Computed values

Crystal  System  Functional  Remark  Result
hydroxylated α-cristobalite SiO2(101) with 4.9 single silanols per nm²  reaction O-ZnMe* + O3 → O-Zn(OOOMe)* (oxidant's insertion; following O-H* + ZnMe2 → O-ZnMe* + CH4; the grafted Zn is bonded to one O of the surface), surface cell area 1.63 nm²  rev-vdW-DF2//r2SCAN+rVV10  not checked against measurements; a spin crossing wasn't calculated; its electronic state is in doubt; one determinant describes ozone poorly; the surface has already gained unpaired spins  transition-state energy relative to the adsorbed state 0.03 eV; overall energy barrier (largest rise from any state to a later one) 0.03 eV
cubic indium(III) oxide  substitutional Zn impurity at the In site neighboring a substitutional N impurity at the O site, +3 charge state, spin-1/2, at the In site with 6 O neighbors at an average distance of 2.19 Å, near-C1 symmetry  DD-PBE0 on HSE06 geometries  -  total indium spin population 0.03 electrons; total nitrogen spin population 0.59 electrons; total oxygen spin population 0.36 electrons; total zinc spin population 0.03 electrons
W diffusion along the Σ13 (510)[001] symmetric tilt grain boundary in bcc Mo  -  DFT-PBEsol  the same calculation in r2SCAN missed its lab check  substitutional W energy relative to the most stable W site there 0.00 eV; E(W_Mo + V_Mo pair) − E(most stable W state there) 1.27 eV; energy difference between the W interstitial or interstitialcy and the most stable state of W there 1.44 eV
N on O's site near the interface of Al2O3 on GaN(0001)  2.7 Å into the amorphous Al2O3 from interface 1, the Ga face, (0001), of GaN against Al2O3, at a site bonded to 3 Al  TASK  one site in one model; shallow levels aren't counted  lowest-energy charge state with the Fermi level at the GaN valence band edge 0.00 e; charge state with the lowest formation energy for EF at the CBM of GaN -1 e
gold at the Σ13 (320)[001] symmetric tilt boundary of face-centered cubic Cu  one solute per 0.69 nm² of boundary area  DFT (r2SCAN)  only its sign was checked against measurements  change in ideal work of separation per segregant atom, Rice-Wang thermodynamic model, segregant remaining at its as-fractured site (negative if embrittling) 0.05 eV; change in work of separation per unit area (solute left in its as-cleaved position) 0.01 J/m^2
free sheet of graphene  one impact of a neutral 50 eV Ar atom, incident at 55° from the normal, on a line that passes 1.92 Å from C at the top and 1.27 Å from C at the top, slab at 0 K, depths below the host's highest atom, negative above it  r2SCAN molecular dynamics  one trajectory, not a mean  change in potential energy ΔU at t = 0.8 fs -0.03 eV; change in potential energy ΔU at t = 5 fs 0.03 eV; change in potential energy ΔU at t = 9.2 fs 0.27 eV; change in potential energy ΔU at t = 13.4 fs 1.13 eV; change in potential energy ΔU at t = 17.6 fs 3.55 eV; change in potential energy ΔU at t = 21.9 fs 7.26 eV
C on O's site with added H near the interface of amorphous Al2O3 on amorphous InGaZnO4  2.8 Å into the amorphous InGaZnO4 from interface 1  hybrid DFT (HSE06)  one site in one model; the passivant doesn't stay bonded at the defect; its depth differs with its charge  net spin magnetic moment in charge state +7 0.00 Bohr magnetons
A-lanthana  substitutional Sr impurity at the La site neighboring a substitutional F impurity at the O site, +1 charge state, spin-1/2, at the O site with 6 La neighbors at an average distance of 2.73 Å, near-C1 symmetry  PBEsol on HSE06 geometries  a lower, rearranged state exists  total fluorine spin population 0.00 electrons; total lanthanum spin population -0.01 electrons; total oxygen spin population 1.01 electrons; total strontium spin population 0.00 electrons
amorphous indium gallium oxide with an atomic In:Ga ratio of 3:1  O atom (bonded to 3 In and 1 Ga; 3.06 Å from the defect) at interstitial H (charge +1; as a hydroxyl; nearest metals Ga at 2.4 Å, In at 2.6 Å, In at 2.7 Å, In at 3.4 Å and In at 3.6 Å)  DFT (r2SCAN)  not checked against measurements; a learned potential made the glass; without the cell's charged background, about 0.2 eV higher per unit of positive charge; with the core hole its sign may differ  O 1s binding energy shift in the initial-state approximation, relative to the O mean in the pristine film 0.91 eV; change in the atom's initial-state O 1s binding energy on introducing the defect 0.17 eV
MFM capacitor at 0 V (ferroelectric: Pca21 Hf0.5Zr0.5O2 (111), both electrodes: Ir (111))  6 cation planes thick, ordered alloy, fcc Ir strained to fit the film, abrupt single-domain model, polarization counted from cubic fluorite, with 1/2 H added for each outermost cation at its top interface, polarized toward the top interface  r2SCAN+rVV10  not checked against measurements  top-contact Schottky barrier for electrons minus that of the stoichiometric contact -0.26 eV
glassy SnO2  reaction Sn-O + HBr → Sn-Br + H-O of one molecule with one Sn-O bond, after reaction, site: 1.98 Å Sn–O bond selected for low product energy, Sn coordinated by 6 O, leaving O by 2 Sn, angle to the bond 125°  r2SCAN+rVV10  a learned potential made the glass; other bonds change too; the molecule falls apart with no barrier  Bader charge on Sn at the site of attack 2.45 e; AIM charge on the departing oxygen atom -1.27 e; q_Bader(Br of the molecule) -0.43 e; Bader charge of the transferred hydrogen 0.66 e
glassy Hf2Si2O5N2  reaction Si-O + NH3 → Si-NH2 + H-O of one molecule with one Si-O bond, single reactive Si–O bond (1.61 Å, chosen for low TS energy), attacked Si coordinated to 3 O and 1 N, leaving O coordinated to 1 Si and 1 Hf, making 166° with the bond  r2SCAN+rVV10  a learned potential made the glass; other bonds change too; the highest of 2 saddles; the attacked bond doesn't fully break; a higher saddle may lie on the way  ΔZPE‡ relative to the separated gas molecule and glass host 0.08 eV
zinc blende SiGe  H interstitial neighboring a missing Si atom, atomically ordered alloy, net magnetization 1 μB/cell (q = 0), 2 μB/cell (q = -1)  HSE06 + one-dimensional multiphonon theory  the spin is unsure; other routes probably dominate; such values missed their lab check badly, and real capture can be far faster  direct nonradiative multiphonon electron capture cross section at T = 300 K, initial charge state 0 7.5e-22 cm²; direct nonradiative multiphonon electron capture cross section at T = 450 K, initial charge state 0 7.1e-20 cm²; direct multiphonon rate coefficient for electron capture at T = 300 K into the defect with initial charge q = 0 1.5e-14 cm³/s; Ea of the electron capture cross section around 300 K, defect initially in charge state 0 0.33 eV
aqueous cleavage of the Si-O bond of SiF-O at a corner of the prism Si6O9, on the edge between its two triangles, whose other corners bear H (a cluster model of SiO2) by HF2⁻  extra explicit waters: 3, etchant: 1 M, mechanism: associative  PBE0-D3(BJ)/SMD//B3LYP-D4  this method missed its lab check; the change with temperature is unreliable  log10 of the reaction rate per bond in 1/s from the Eyring equation at 80 °C with 1 M etchant 4.6
monoclinic gallium(III) oxide  substitutional Re impurity at the Ga site, 6-fold O-coordinated Ga site, mean distance 2.00 Å, total magnetic moment 1 μB for q = +3 and 2 μB for q = +2  DD-r2SCAN  the carrier changes its orbital on the way; such barriers missed their lab check, and real ones can be far lower  Eb (Marcus), electron capture, q = +3 2.01 eV
surface reaction CHC(C)OH_ads → CHC(C)O_ads + H_ads on single-crystal Ir(100)  -  r2SCAN+rVV10//rev-vdW-DF2  the same calculation in rev-vdW-DF2 missed its lab check  activation barrier relative to the adsorbed reactant 1.37 eV